Pd2CoSn4 in C2/m, +3% biaxial strain in the (001) plane / TASK / electronic density of states near the Fermi level (within about 0.2 eV): 0.430 states/eV per atom
Si5CSn4 in R3m / LAK / electronic density of states near the Fermi level (within about 0.2 eV): 0.048 states/eV per atom
HgAuTi4C2 in P-6m2 / r2SCAN / electronic density of states near the Fermi level (within about 0.2 eV): 0.621 states/eV per atom
Sc2ZrTaN4 in P2/m, +2.25% uniaxial strain along [001] / LDA / electronic density of states near the Fermi level (within about 0.2 eV): 0.276 states/eV per atom
NpN (neptunium nitride) in P63mc / r²SCAN+SOC / electronic density of states near the Fermi level (within about 0.2 eV): 0.496 states/eV per atom / highest spin magnetic moment among all atomic sites: 3.596 μB / magnitude of the largest atomic orbital magnetic moment: 1.485 μB [expt.: NpN (Fm-3m): ordered moment 1.4 μB (for Np)]
CdCu7 in Fm-3m, at a pressure of 5 GPa / WC / electronic density of states near the Fermi level (within about 0.2 eV): 0.309 states/eV per atom
Pd8Te in I4/mmm, +2.25% axial strain along [110] at fixed cross-section / r2SCAN / electronic density of states near the Fermi level (within about 0.2 eV): 1.029 states/eV per atom / strain-induced change in total energy: 4.307 meV per atom / applied uniaxial stress (σ > 0 for tension): 3.816 GPa
K2NbBr4I2 in I4/mmm / r2SCAN / electronic density of states near the Fermi level (within about 0.2 eV): 0.984 states/eV per atom
Zn2Ir2La in I4/mmm / rev-vdW-DF2 / electronic density of states near the Fermi level (within about 0.2 eV): 0.441 states/eV per atom
CoPt3 in I4/mmm / HSE06 / electronic density of states near the Fermi level (within about 0.2 eV): 0.645 states/eV per atom / spin polarisation of the electronic states near the Fermi level: -42.21 % / highest spin magnetic moment among all atomic sites: 2.376 μB [expt.: CoPt3 (L1_2 ordered, Pm-3m): ordered moment 1.64 μB (for Co, bulk, chemically ordered, polarized neutron scattering)]
Ta2PbBaO6 in P4/mmm, biaxially strained by -1% in the (001) plane / WC / electronic density of states near the Fermi level (within about 0.2 eV): 0.333 states/eV per atom
CrNb3ZrN5 in R3m / TM / electronic density of states near the Fermi level (within about 0.2 eV): 0.425 states/eV per atom / spin polarisation of the electronic states near the Fermi level: -2.63 % / highest spin magnetic moment among all atomic sites: 2.479 μB
Ni4Co4Mn in I4/mmm / WC / electronic density of states near the Fermi level (within about 0.2 eV): 1.175 states/eV per atom / spin polarisation of the electronic states near the Fermi level: -56.15 % / highest spin magnetic moment among all atomic sites: 2.922 μB
BiInAu3 in P3m1, (0001) plane strained biaxially by +3%, remaining dimensions unchanged / LAK / electronic density of states near the Fermi level (within about 0.2 eV): 0.331 states/eV per atom
Cd2PtY3 in P-3m1 / PBEsol / electronic density of states near the Fermi level (within about 0.2 eV): 0.613 states/eV per atom
MnFe5GeGa in Amm2, ε_[010] = +1.5%, uniaxial / rMS-RPBEl / electronic density of states near the Fermi level (within about 0.2 eV): 0.715 states/eV per atom / spin polarisation of the electronic states near the Fermi level: 13.52 % / highest spin magnetic moment among all atomic sites: 2.301 μB
Ta3Ir3Cu4 in P3m1 / r2SCAN / electronic density of states near the Fermi level (within about 0.2 eV): 0.881 states/eV per atom
Fe4ReV in F-43m, biaxially strained by -1% in the (001) plane / LDA / electronic density of states near the Fermi level (within about 0.2 eV): 1.302 states/eV per atom / spin polarisation of the electronic states near the Fermi level: 25.89 % / highest spin magnetic moment among all atomic sites: 0.801 μB / magneto-crystalline anisotropy energy per atom (positive values indicate an easy axis): -0.008 meV per atom / magnetocrystalline anisotropy constant K (K > 0 for an easy axis): -0.118 MJ/m³ / μ_orb of the most magnetic element: 0.021 μB
Ga2InZnBa in Imm2 / HSE06 / electronic density of states near the Fermi level (within about 0.2 eV): 0.296 states/eV per atom / polycrystalline shear modulus in the Voigt-Reuss-Hill approximation: 32.67 GPa / E_Hill: 79.22 GPa / Poisson's ratio νH in the Hill approximation: 0.212 / polycrystalline longitudinal sound velocity: 3.771 km/s / polycrystalline transverse sound velocity: 2.279 km/s
CuIrC4 in Cmmm, lattice fixed to that of IrCuO4 / HSE06 / electronic density of states near the Fermi level (within about 0.2 eV): 0.253 states/eV per atom
Ti2InGa in P4/mmm / HSE06 / electronic density of states near the Fermi level (within about 0.2 eV): 0.370 states/eV per atom / average Fermi velocity: 6.281 10⁵ m/s
AgPt3Si6 in R-3m / PBEsol / electronic density of states near the Fermi level (within about 0.2 eV): 0.186 states/eV per atom
ZnPd3 in Cmmm / TM / electronic density of states near the Fermi level (within about 0.2 eV): 0.834 states/eV per atom / average Fermi velocity: 3.826 10⁵ m/s
AuTl in Pnma / OFR2 / electronic density of states near the Fermi level (within about 0.2 eV): 0.314 states/eV per atom